Task: estimate the r²SCAN result for BaNd2MnS5 [I4/mcm].
Answer: number of electrons in occupied 5p states per Ba atom 6.0, VBM-referenced center of mass of the occupied Ba 5p partial DOS -12.68 eV, number of electrons in occupied 5d states per Nd atom 1.8, number of electrons in occupied 3d states per Mn atom 5.4, VBM-referenced center of mass of the occupied Mn 3d partial DOS -2.53 eV and number of electrons in occupied 3p states per S atom 4.9